DFT results

cubic Mg22SrZn6 (No. 225) by r2SCAN -> nearest-neighbour bond length d(Mg–Zn) 2.68 Å, nearest-neighbour Mg–Mg distance 2.93 Å, nearest-neighbour bond length d(Sr–Mg) 3.38 Å
Ca2MgZn4Si3 (P-4m2) by r2SCAN -> bulk resistivity times mean free path along the axis where the product is largest 128 ×10⁻¹⁶ Ω m²